Computed values

PBE0-D3(BJ) run on gas-phase reaction SeCl(OH) → SeCl + OH finished: Se-O distance to the leaving ligand in the reactant = 1.773 Å, total Wiberg-Mayer bond order to the leaving ligand = 0.93, relaxed force constant of the bond that breaks = 382 N/m, Bader charge on the leaving ligand in the reactant = -0.46 e, electronic dissociation energy to unrelaxed fragments = 288 kJ/mol
HSE06 hybrid DFT run on α-quartz SiO2 (space group P3221), N on O's site next to Sn on Si's site, charge 0, spin 1/2, about C1 symmetry, nucleus: Si with 3 O at 1.60 to 1.62 Å and 1 N at 1.71 Å, 1.71 Å from the atom with the most spin finished: net spin on the atom (in its Voronoi cell) = 0.008 electrons, net s spin on the atom (in its PAW sphere) = -0.004 electrons, net p spin on the atom (in its PAW sphere) = -0.007 electrons, net d spin on the atom (in its PAW sphere) = 0.007 electrons
rev-vdW-DF2 on r²SCAN+rVV10 geometries run on amorphous Al2SiO5, reaction Si-O + H2O → Si-OH + H-O of one molecule with one Si-O bond, at one 1.6 Å bond picked as typical, with the attacked Si bonded to 4 O, and the leaving O to 2 Si at an angle of 137° to the bond (remark: not checked against measurements; a learned potential made the glass; other bonds change too; the search is unsure in glasses with a metal) finished: energy of the molecule beside the bond before it reacts (relative to the free gas and the empty glass) = -0.47 eV
r2SCAN meta-GGA run on amorphous InGaZnO₄ cooled from the melt at 270 K/ps, Ga atom (bonded to 4 O; 3.66 Å from the defect) at an O vacancy holding one H (charge +1; as H on metal; the missing O was bonded to 2 In, 1 Ga and 1 Zn; nearest metals Ga at 1.8 Å, Zn at 2.2 Å, In at 2.6 Å, In at 2.8 Å and Ga at 3.3 Å) (remark: such values missed their lab check; a learned potential made the glass; the sign means little, as η is near 1) finished: quadrupole coupling C_Q of ⁷¹Ga = -12.9 MHz, field-gradient asymmetry η = 0.97
HSE06 hybrid DFT run on diamond cubic Si, Ti_{Si}, defect charge -1, total spin 1/2, point symmetry close to D2d (remark: sensitive to the k-mesh) finished: net spin on all the Si atoms = 0.10 electrons, net spin on all the Ti atoms = 0.90 electrons
PBE0-D3(BJ)//ωB97X-D3(BJ) run on gas-phase ligand exchange NiCp2 + AlCl3 → NiCpCl + AlCpCl2 (remark: not checked against measurements) finished: transition-state enthalpy at 298 K (relative to the separated reactants, triplet path, step 1 of 2) = -34.3 kJ/mol
PBEsol at r²SCAN's lattice run on alpha-Al₂O₃, (C_{Al} + F_{O}) complex, charge 0, C1 symmetry, local vibrational mode: the highest of 2 (remark: its lab check passed, but had no case like this) finished: harmonic wavenumber = 944 cm-1
transition-state theory on r²SCAN+rVV10 run on bare Mo(110), reaction Mo(PhEt)2 → C16H19Mo* + H* (by C-H scission; Mo(PhEt)2 = bis(ethylbenzene)molybdenum), 1.12 nm² cell, gas at 10 Pa (remark: this method missed its lab check on sticking probabilities; a lower path may exist; a structure isn't fully relaxed; crowded by its periodic images; the adsorbed molecule has a nearly broken bond) finished: log10 of the net rate per site in s⁻¹, ignoring competing reactions (150 °C) = 4.2, log10 of the net rate per site in s⁻¹, ignoring competing reactions (250 °C) = 4.1, log10 of the net rate per site in s⁻¹, ignoring competing reactions (350 °C) = 4.1, log10 of the net rate per site in s⁻¹, ignoring competing reactions (450 °C) = 4.0
DFT (PBEsol) run on polar Pca2₁ Hf₀.₅Zr₀.₅O₂ containing Ca on 6.25% of cation sites together with compensating O-site vacancies on 3.12% of O sites, zero stress, single Hf₁₅Zr₁₅Ca₂O₆₂ SQS, homogeneous polarization switching via the tetragonal phase (remark: not checked against measurements; the tetragonal structure is distorted) finished: switching barrier = 43.5 meV per formula unit, energy of the reversed state relative to the start, with the dopants left in place = 36.1 meV per formula unit, spontaneous polarization (half the charge switched along c) = 44.4 μC/cm²
CCSD(T)//PBE0-D3(BJ) run on gas-phase reaction TaF4(NMe2) → TaHF4 + MeN=CH2 (remark: not checked against measurements) finished: reaction enthalpy at 298 K = 218.8 kJ/mol
rev-vdW-DF2 run on HCOOH* → CHOH* + O* on Rh(111) already carrying 6.0 × 10¹⁴ CO/cm², slab area 1.01 × 10⁻¹⁴ cm² per cell (remark: this method missed its lab check on clean surfaces' barriers; the clean surface's value is doubtful) finished: energy of the transition state less that on the clean surface, both relative to the gas = 0.04 eV
r2SCAN meta-GGA run on HfO₄Zr (space group Pc, monoclinic), F_{O}, polar orthorhombic phase, alternating Hf/Zr (001) layers, charge state -1, O site coordinated by 2 Zr (2.03–2.16 Å) and 1 Hf (2.13 Å) (remark: such values missed their lab check, which had only other elements) finished: initial-state Zr 3d binding-energy shift from the perfect crystal (one atom 2.2 Å from the defect's centre, the lower in value of 2 sorts there) = -0.80 eV, initial-state Zr 3d binding-energy shift from the perfect crystal (one atom 2.2 Å from the defect's centre, the higher in value of 2 sorts there) = -0.02 eV, initial-state Hf 4f binding-energy shift from the perfect crystal (one atom 2.3 Å from the defect's centre) = 0.18 eV, initial-state Hf 4f binding-energy shift from the perfect crystal (one atom 3.3 Å from the defect's centre) = -0.17 eV, initial-state Hf 4f binding-energy shift from the perfect crystal (one atom 4.8 Å from the defect's centre) = -0.55 eV, initial-state Zr 3d binding-energy shift from the perfect crystal (one atom 4.9 Å from the defect's centre) = -0.29 eV